Calculated properties

[ωB97M-V/SMD//B3LYP-D4] the aqueous oxidation of the Si-Si bond of SiH2(OH)-Si(SiH3)3 (a cluster model of silicon) by H2O2, 3 further explicit waters, etchant at 1 mol/L, multistep oxidation (remark: this method missed its lab check; a structure keeps a stray imaginary mode): electronic energy of intermediate 1 (adduct) referenced to the infinitely separated reactants = 7.5 kJ/mol